Simulation summary

Compound, Space group, System, Theory, Remark, Result
"hydroxylated monoclinic ZrO2(-111), with 4.5 bridging OH per nm²", -, "reaction (O)2Zr(NMe2)2* + H2O → (O)2Zr(NMe2)(OH)* + HNMe2 (co-reactant's ligand exchange; following O-H* + Zr(NMe2)4 → O-Zr(NMe2)3* + HNMe2 and then O-H* + O-Zr(NMe2)3* → (O)2Zr(NMe2)2* + HNMe2; the grafted Zr is bonded to four O of the surface), 1.33 nm² cell", HSE06-D3(BJ)//r2SCAN+rVV10, "r2SCAN+rVV10 missed its lab check on barriers; a higher saddle may lie on the way; the path ends above the lowest product, and the step's own rise may be far lower; the saddle covers only a later part of the step", "overall barrier (largest rise from any state to a later one, desorption included) 1.65 eV"
splitting of CH2NH2* into CH2* and NH2* on the NiAl(100) surface with aluminum as the outermost layer, -, -, harmonic transition-state theory on rev-vdW-DF2, this method missed its lab check on barriers, "log10 of the forward rate constant in s⁻¹ (200 °C) 1.4; log10 of the forward rate constant in s⁻¹ (300 °C) 3.7; log10 of the forward rate constant in s⁻¹ (400 °C) 5.3; log10 of the backward rate constant in s⁻¹ (300 °C, per site at unit coverages) -7.7"
α-Al2O3, -, "C–Si complex (C_{O}–Si_{Al}), in its lowest form at each charge", DD-r2SCAN, not checked against measurements, transition level above valence band (0/-1) 6.09 eV; pressure coefficient of the transition level's height above the valence band (0/-1) 13 meV/GPa; pressure coefficient of the transition level's depth below the conduction band (0/-1) 37 meV/GPa
Ni(111) (clean surface), -, "ordered monolayer of the thiol C12H10S (R-SH → RS* + ½ H2, R = biphenyl-4-yl), 3.21 molecules per nm², 1 per cell", rev-vdW-DF2, -, mean number of bonds to the surface 3 per molecule; mean bond length from the molecule's S to the surface's Ni 2.25 Å
cubic NTi, "Fm-3m, #225", "Y solute, rich limits set by the pure elements or spontaneous vacancies, ignoring other compounds", RPBE on r2SCAN geometries, the same calculation in r2SCAN missed its lab check, "equilibrium activation energy of diffusion by Ti vacancies, from its most stable site (Ti-rich) 5.08 eV; equilibrium activation energy of diffusion by Ti vacancies, from its most stable site (N-rich) 3.32 eV"
reaction 3 WOF4(g) + 1/2 chd(g) → W(s) + 2 WF6(g) + 3 CO(g) + 2 H2(g), -, "chd: 1,3-cyclohexadiene", ωB97M-V with measured sublimation enthalpies, this method missed its lab check, reaction enthalpy at 298 K 3.71 eV
beta-Ga2O3, -, "Ga-site As (As_{Ga}), charge +1, spin 1/2, on the Ga site with 4 O at a mean 1.84 Å, about Cs symmetry", DD-PBE0 on HSE06 geometries, this charge is never the stable one, net spin on all the As atoms 0.32 electrons; net spin on all the Ga atoms 0.04 electrons; net spin on all the O atoms 0.64 electrons
cubic AlSb, -, "Al-site vanadium, in the growth that favours it most, with chemical potentials relative to the elements of -0.36 eV for V and -0.36 eV for Al", r2SCAN+rVV10 with HSE06 band edges, not checked against measurements, formation energy with Fermi level at valence band top (charge 0) 1.30 eV; formation energy with Fermi level at valence band top (charge -1) 2.52 eV; formation energy with Fermi level at valence band top (charge -2) 4.67 eV; formation energy with Fermi level in mid gap 1.30 eV